{"compound": "Mg5SrSb4", "space_group": "P-3m1", "method": "r2SCAN+rVV10", "mean atomic volume [Å³/atom]": 27.9}